Calculated properties

Q: What does PBEsol give for a (001)-oriented La3PAs2 surface (Immm) (19.3 Å film)?
A: The density of states within about 0.2 eV of the Fermi energy is 0.271 states/eV per atom.

Q: What does PET-OMat-S (machine-learned potential) give for ordered Ag2Al0.5Ga0.5 (P321)?
A: The bulk modulus B is 86 GPa.

Task: estimate the PBEsol result for CaAg3Ga2 intermetallic (P6/mmm).
Answer: density of states within about 0.4 eV of the Fermi energy 0.392 states/eV per atom

Q: What does PBEsol+DMFT give for Fe7Ir intermetallic (P4/mmm)?
A: The max. long-lived d moment (PM state) is 2.199 μB and the max. d-shell μ_inst is 2.567 μB.

Q: What does WC give for La8As5S3 (R-3m)?
A: The density of states within about 0.4 eV of the Fermi energy is 0.340 states/eV per atom.

Task: estimate the r2SCAN result for Zn substituting for Co (site 1 of 3) in La2Co3NiSi4 (C222) (1 in 9) (remark: doubtful).
Answer: net spin magnetic moment per cell 9.368 μB

Q: What does vdW-DF-cx give for Al2In4N4SbP (Cm)?
A: The density of states within about 0.4 eV of the Fermi energy is 0.066 states/eV per atom.

Q: What does optB88-vdW give for a substitutional Ga impurity at the Nb site (3-fold site) in hexagonal perovskite Ba5Nb4O15 (1 in 4)?
A: The net spin magnetic moment per cell is 2.001 μB and the max. atomic spin moment ms is 0.524 μB.

Q: What does PBEsol give for Sr2CN2ClBr (Cm)?
A: The ΔHf is -1.58 eV/atom.

Q: What does HSE06 give for a substitutional Rh impurity at the Pt site in L12 FePt3 (1 in 24) (remark: not the ground state)?
A: The density of states within about 0.4 eV of the Fermi energy is 0.364 states/eV per atom, the near-EF spin polarization is -11.30 %, the net spin magnetic moment per cell is 42.65 μB and the max. atomic spin moment ms is 3.817 μB.

Task: estimate the r2SCAN result for the neutral O vacancy (site 1 of 3) in hafnium vanadium oxide (Hf3VO8) (C2/m) (36-atom cell).
Answer: net spin magnetic moment per cell 5 μB and max. atomic spin moment ms 1.447 μB

Q: What does r2SCAN give for a substitutional Zr impurity at the Ti site (site 1 of 2) in 6H-BaTiO3 (1 in 6)?
A: The substitutional energy is -0.92 eV.

Q: What does PET-MAD-S 1.6 (machine-learned potential) give for ordered RuGe0.5Si0.5 (P21)?
A: The ΔHf is -0.45 eV/atom.

Q: What does r2SCAN give for the neutral N vacancy in molybdenum aluminum nitride (Mo2AlN) (P63/mmc) (32-atom cell)?
A: The density of states within about 0.4 eV of the Fermi energy is 0.611 states/eV per atom.

Task: estimate the PET-OMat-S (machine-learned potential) result for iron germanide (FeGe2) (P42/mnm).
Answer: single-crystal elastic constant C44 71.30 GPa and Hill-averaged Poisson ratio 0.282

Q: What does HSEsol give for the (010) face of rubidium sodium manganese oxide (Rb2NaMnO4) (P21/m) (8.9 Å film)?
A: The max. atomic spin moment ms is 1.634 μB.

Task: estimate the rev-vdW-DF2 result for HfS2Cl2 (C2/m).
Answer: E_onset (α = 10 μm⁻¹) 3.317 eV, reflectance (589 nm) 20.98 %, RI at 589 nm 2.690, optical extinction coefficient at a wavelength of 589 nm 0.037, RI at 193 nm 2.043 and optical extinction coefficient at a wavelength of 193 nm 1.270

Q: What does r2SCAN give for a substitutional Pb impurity at the Sn site in D019 Ti3Sn (P63/mmc) (1 in 6)?
A: The density of states within about 0.4 eV of the Fermi energy is 1.125 states/eV per atom.

Task: estimate the PBEsol result for the (001) face of marrite (AgPbAsS3) (10.8 Å film).
Answer: IP 5.42 eV

Q: What does HISS give for the (11-20) surface of In3Ga2As2Sb3 (R3m) (4.4 Å film) (remark: doubtful: it includes the strain energy of another functional's geometry)?
A: The γ_surf is 0.44 J m⁻².

Q: What does PBEsol give for a substitutional Sn impurity at the In site (site 7 of 8) in In8P4As3Sb (Cm) (1 in 16)?
A: The computed energy separation between the highest filled and lowest empty states is 0.000 eV.

Task: estimate the PBEsol result for barium nickel oxide (Ba6Ni5O15) (R32).
Answer: max. atomic spin moment ms 1.482 μB

Task: estimate the HSE06 result for neutral antisite Ti on the Nb sublattice in titanium hafnium niobium carbide (TiHf2NbC4) (R3m) (32-atom cell, from the pure elements) (remark: doubtful: it includes the strain energy of another functional's geometry).
Answer: defect formation energy -0.47 eV

Q: What does vdW-DF-cx give for a substitutional O impurity at the F site in CsHgFCl2 (P21/m) (1 in 6)?
A: The net spin magnetic moment per cell is 1 μB and the max. atomic spin moment ms is 0.841 μB.

Q: What does r2SCAN give for a substitutional Pt impurity at the In site in B1 InAs (1 in 16) (remark: doubtful)?
A: The substitutional energy is -0.54 eV.

Q: What does MS-B86bl give for the neutral Y vacancy in Y3Ir2NiAl3 intermetallic (P31m) (27-atom cell)?
A: The density of states within about 0.4 eV of the Fermi energy is 0.601 states/eV per atom.

Task: estimate the HSE06 result for barium yttrium sulfide (BaY2S3) (P-3m1) (remark: doubtful: it includes the strain energy of another functional's geometry).
Answer: ΔHf -2.22 eV/atom

Task: estimate the r2SCAN result for Pb3GeO8 (P2).
Answer: Debye temperature from elastic constants 349.6 K

Q: What does r²SCAN+SOC give for TiRh4Al5 intermetallic (P4/mmm) (remark: doubtful: it includes the strain energy of another functional's geometry)?
A: The ΔHf is -1.01 eV/atom.

Task: estimate the PBEsol result for a substitutional Mo impurity at the Zr site in zircon (ZrSiO4) (1 in 6).
Answer: substitutional energy 7.46 eV

Q: What does HSE06 give for Mg3Y3PdCuGa (P3)?
A: The density of states within about 0.4 eV of the Fermi energy is 0.601 states/eV per atom.

Q: What does r2SCAN give for Sc2Pt9Zn intermetallic (P4/mmm)?
A: The density of states within about 0.4 eV of the Fermi energy is 0.650 states/eV per atom.